{"compound": "amorphous mixed oxide of indium, gallium and zinc in the atomic proportions 3:2:1", "system": "O atom (bonded to 2 In and 1 Ga; to 2 In and 2 Ga without the defect; 3.08 Å from the defect) at an O vacancy holding one H (charge -1; as H on metal; the missing O was bonded to 1 In, 2 Ga and 1 Zn; nearest metals Ga at 1.8 Å, In at 1.9 Å, Ga at 2.3 Å, Zn at 2.3 Å and Ga at 3.5 Å)", "method": "HSE06 on r2SCAN geometries", "remark": "such values missed their lab check; a learned potential made the glass; metals trap two of the electrons, and in HSE06 such forms are almost never as stable as charge +1", "quadrupole coupling C_Q of ¹⁷O [MHz]": 1.73}
{"compound": "fluorine interstitial near the heterointerface of an amorphous HfO₂ film on amorphous InGaZn₄O₇", "system": "1.9 Å into the amorphous InGaZn4O7 from interface 1, bonded to 2 Zn at charge -1", "method": "HISS", "remark": "one site in one model; shallow levels aren't counted; includes a wider rearrangement of the stack; the defect moves or rebonds away from this site", "stable charge across the gap of amorphous InGaZn4O7 [e]": -1}
{"compound": "alpha-Al2O3", "space_group": "R-3c", "system": "Zn on Al's site next to interstitial H, net spin 0 μB at charge 0 and 1 μB at charge -1, in a metastable form at charge -1", "method": "HISS", "remark": "one charge is never the lowest (negative U); this method missed its lab check", "transition level above valence band (0/-1) [eV]": 7.63, "transition level below conduction band (0/-1) [eV]": 1.81}
{"compound": "amorphous In-Zn-O with In:Zn = 1:5", "system": "O atom (bonded to 1 In and 3 Zn; 2.68 Å from the defect) at an O vacancy holding one H (charge -1; as H on metal; the missing O was bonded to 1 In and 3 Zn; nearest metals Zn at 1.6 Å, Zn at 1.9 Å, In at 2.1 Å, Zn at 2.5 Å and Zn at 3.1 Å)", "method": "LAK on r2SCAN geometries", "remark": "such values missed their lab check; a learned potential made the glass; it may ionize in a larger cell; metals trap two of the electrons, and in HSE06 such forms are almost never as stable as charge +1", "quadrupole coupling C_Q of ¹⁷O [MHz]": 1.90}
{"compound": "rutile GeO₂", "system": "Ge-site Ir, charge 0, spin 1/2, about D2h symmetry, nucleus: Ge with 6 O at 1.88 to 1.91 Å, 3.44 Å from the atom with the most spin, mean of 4 alike", "method": "r2SCAN on HSE06 geometries", "remark": "the isotropic part lacks core polarization", "isotropic ⁷³Ge hyperfine coupling a [MHz]": 1.05, "axial ⁷³Ge hyperfine coupling b (A∥ = a + 2b) [MHz]": -0.04}
{"compound": "SrF2(111)", "system": "reaction Sr(OCH3)* + F* + Si(CH3)3(OCH3)(g) → Sr(OCH3)2* + SiF(CH3)3(g) at a top Sr atom (originally bonded to 7 F), 1.29 nm² cell", "method": "RPBE//r2SCAN+rVV10", "remark": "not checked against measurements", "reaction energy of the ligand's uptake [eV]": 0.47}
{"compound": "polar orthorhombic (Pca21) HfO₂ with Y on 6.25% of the cation sites and Ta on 6.25% of the cation sites", "system": "(001)-oriented film at -2% biaxial strain, single Hf₂₈Y₂Ta₂O₆₄ special quasirandom structure, lowest unconstrained polarization-switching path found for 32 formula units", "method": "r2SCAN+rVV10", "volume per cation site (at the transition state) [Å³]": 32.52, "computed band gap (at the transition state) [eV]": 4.25}
{"compound": "HfZrO₄", "space_group": "P1̄", "system": "Zr-site K, alloy with an ordered atomic arrangement", "method": "r²SCAN", "remark": "this charge state isn't settled", "distance from the K atom to its nearest neighbour, O (charge +1) [Å]": 2.32, "displacement of the K atom from the lattice site (charge +1) [Å]": 0.93, "distance from the K atom to its nearest neighbour, O (charge -1) [Å]": 2.33, "displacement of the K atom from the lattice site (charge -1) [Å]": 0.20, "distance from the K atom to its nearest neighbour, O (charge -2) [Å]": 2.33, "displacement of the K atom from the lattice site (charge -2) [Å]": 0.20}
{"compound": "4H-SiC", "space_group": "P63mc", "system": "S on C's site, 4H polytype, charge +1, spin 1/2, on the hexagonal site of C, about Cs symmetry, nucleus: Si with 4 C at 1.88 to 1.89 Å, 2.71 Å from the atom with the most spin, mean of 2 alike", "method": "PBEsol on HSE06 geometries", "net spin on the atom (in its Voronoi cell) [electrons]": 0.044}
{"compound": "Ga₂O₃ in the amorphous phase", "system": "Ga atom (with a share of the trapped electrons; neighbours O at 1.93, 1.96, 1.98 and 1.98 Å; nearest metal Ga at 2.53 Å; 1.55 Å from the defect) at an O vacancy (charge 0; the missing O was bonded to 3 Ga; nearest metals Ga at 1.4 Å, Ga at 1.5 Å, Ga at 2.3 Å, Ga at 3.3 Å and Ga at 3.3 Å)", "method": "HSE06 ΔSCF on r2SCAN geometries", "remark": "not checked against measurements; a learned potential made the glass", "core-level Ga 2p binding-energy shift (relative to its element's mean in the defect-free film) [eV]": -0.32}
{"compound": "TaF₅* → TaF₄* + F* on the Al-terminated Al₃Ta(110) surface with 2.9 C₂H₅/nm² preadsorbed", "system": "lateral cell area: 1.4 nm²", "method": "optB88-vdW//rev-vdW-DF2", "remark": "the same calculation in rev-vdW-DF2 missed its lab check on clean surfaces' barriers", "activation barrier from the adsorbed reactant [eV]": 0.07, "reverse activation barrier from the separately adsorbed products [eV]": 0.17, "energy of the transition state relative to the gas-phase reactant [eV]": -2.20, "energy of the transition state less that on the clean surface, both relative to the gas [eV]": 0.02}
{"compound": "the reaction Cu(cyclo[CCHCHCHCH])(P(CH3)3)* → Cu(P(CH3)3)* + cyclo[CCHCHCHCH]* on Al/Cu-terminated θ-CuAl2(101)", "method": "rev-vdW-DF2", "remark": "this method missed its lab check", "activation barrier from the adsorbed reactant [eV]": 0.16}